{"compound": "gas-phase dissociation HfF2(NMe2)2⁻ → HfF2(NMe2) + NMe2⁻", "method": "ωB97M-V//ωB97X-D3(BJ)", "remark": "not checked against measurements; the ion is at best metastable; a dipole-bound anion wouldn't show in this basis", "energy change on dissociation at 0 K [eV]": 3.40}
{"compound": "the gas-phase dissociation SiCpF3⁺ → SiF3 + Cp⁺", "method": "ωB97M-V//ωB97X-D3(BJ)", "remark": "not checked against measurements", "energy change on dissociation at 0 K [eV]": 3.22}
{"compound": "the gas-phase dissociation AlH2(OH2)⁺ → AlH2 + H2O⁺", "method": "ωB97M-V//ωB97X-D3(BJ)", "remark": "not checked against measurements", "energy change on dissociation at 0 K [eV]": 7.62}
{"compound": "gas-phase dissociation Mg(iPr)Cl⁺ → Mg(iPr)⁺ + Cl", "method": "ωB97M-V//ωB97X-D3(BJ)", "remark": "not checked against measurements", "energy change on dissociation at 0 K [eV]": 3.12}
{"compound": "gas-phase dissociation CF3CH=CF2⁺ → CF3CHCF⁺ (rearranged) + F", "system": "parent molecule: 1,1,3,3,3-pentafluoropropene", "method": "ωB97M-V//ωB97X-D3(BJ)", "remark": "not checked against measurements", "energy change on dissociation at 0 K [eV]": 1.81}
{"compound": "gas-phase dissociation Hf(NHMe)(OMe)3⁺ → Hf(NHMe)(OMe)2 + OCH3⁺ (rearranged)", "method": "ωB97M-V//ωB97X-D3(BJ)", "remark": "not checked against measurements", "energy change on dissociation at 0 K [eV]": 4.64}
{"compound": "gas-phase dissociation CuCp(C2H4)⁻ (rearranged) → CuCp⁻ + C2H4", "method": "ωB97M-V//ωB97X-D3(BJ)", "remark": "not checked against measurements; a structure keeps a stray imaginary mode; the ion is at best metastable; a dipole-bound anion wouldn't show in this basis", "energy change on dissociation at 0 K [eV]": 0.70}
{"compound": "gas-phase unimolecular decomposition of the TaFCl₄ cation to TaFCl₃ + Cl⁺", "method": "ωB97M-V//ωB97X-D3(BJ)", "remark": "not checked against measurements", "energy change on dissociation at 0 K [eV]": 6.24}
{"compound": "the gas-phase dissociation BCl2(OSiH3)⁺ → BCl2 + SiH3O⁺ (rearranged)", "method": "ωB97M-V//ωB97X-D3(BJ)", "remark": "not checked against measurements", "energy change on dissociation at 0 K [eV]": 1.91}
{"compound": "gas-phase dissociation NiF(acac)⁺ → NiF + acac⁺ (rearranged)", "system": "acac: acetylacetonato", "method": "ωB97M-V//ωB97X-D3(BJ)", "remark": "not checked against measurements; a ground state's spin is unsure; spin-contaminated", "energy change on dissociation at 0 K [eV]": 3.68}
{"compound": "gas-phase dissociation HfF4(NCMe)⁺ (rearranged) → HfF3(NCMe) + F⁺", "system": "NCMe: acetonitrile", "method": "ωB97M-V//ωB97X-D3(BJ)", "remark": "not checked against measurements", "energy change on dissociation at 0 K [eV]": 12.88}
{"compound": "the gas-phase dissociation TaH2Cl3⁻ → TaHCl3⁻ + H", "method": "ωB97M-V//ωB97X-D3(BJ)", "remark": "not checked against measurements", "energy change on dissociation at 0 K [eV]": 2.70}
{"compound": "the gas-phase dissociation NbBr⁺ → Nb⁺ + Br", "method": "ωB97M-V//ωB97X-D3(BJ)", "remark": "not checked against measurements; includes a large, rough spin-orbit shift; an atom's spin-orbit lowering may be too small", "energy change on dissociation at 0 K [eV]": 3.30}
{"compound": "the gas-phase dissociation Bi(SH)⁺ → Bi + SH⁺", "method": "ωB97M-V//ωB97X-D3(BJ)", "remark": "not checked against measurements", "energy change on dissociation at 0 K [eV]": 4.92}
{"compound": "bond cleavage in isolated MoCl₄(NH₂)⁻ giving MoCl₄⁻ + NH₂", "method": "ωB97M-V//ωB97X-D3(BJ)", "remark": "not checked against measurements", "energy change on dissociation at 0 K [eV]": 3.05}
{"compound": "the gas-phase dissociation Si(O)Me2⁻ → SiMe2 + O⁻", "method": "ωB97M-V//ωB97X-D3(BJ)", "remark": "not checked against measurements", "energy change on dissociation at 0 K [eV]": 5.30}
{"compound": "gas-phase dissociation MoO2(NEtMe)⁻ → MoO2⁻ + NEtMe", "method": "ωB97M-V//ωB97X-D3(BJ)", "remark": "not checked against measurements", "energy change on dissociation at 0 K [eV]": 3.37}
{"compound": "the gas-phase dissociation FeOCl⁻ → FeO + Cl⁻", "method": "ωB97M-V//ωB97X-D3(BJ)", "remark": "not checked against measurements; the double hybrid and the other functionals disagree", "energy change on dissociation at 0 K [eV]": 3.12}
{"compound": "gas-phase dissociation B(OMe)2⁻ → B(OMe) + OCH3⁻", "method": "ωB97M-V//ωB97X-D3(BJ)", "remark": "not checked against measurements", "energy change on dissociation at 0 K [eV]": 2.52}
{"compound": "the gas-phase dissociation SnCl4(py)⁺ (in loosely held pieces) → SnCl4⁺ + pyridine", "system": "py: pyridine", "method": "ωB97M-V//ωB97X-D3(BJ)", "remark": "not checked against measurements; DFT may falsely share the charge between the ion's pieces", "energy change on dissociation at 0 K [eV]": 2.53}
{"compound": "the gas-phase dissociation Ga(acac)⁺ → Ga⁺ + acac", "system": "acac: acetylacetonato", "method": "ωB97M-V//ωB97X-D3(BJ)", "remark": "not checked against measurements", "energy change on dissociation at 0 K [eV]": 2.21}
{"compound": "reaction VF⁺(g) → V⁺(g) + F(g)", "method": "ωB97M-V//ωB97X-D3(BJ)", "remark": "not checked against measurements", "energy change on dissociation at 0 K [eV]": 4.86}
{"compound": "TeOBr⁻ formation by gas-phase elimination of atomic Br from TeOBr₂⁻", "method": "ωB97M-V//ωB97X-D3(BJ)", "remark": "not checked against measurements; a ground state's spin is unsure", "energy change on dissociation at 0 K [eV]": 2.53}
{"compound": "the gas-phase dissociation IrF3(OH)⁺ → IrF3 + OH⁺", "method": "ωB97M-V//ωB97X-D3(BJ)", "remark": "not checked against measurements; a ground state's spin is unsure", "energy change on dissociation at 0 K [eV]": 4.84}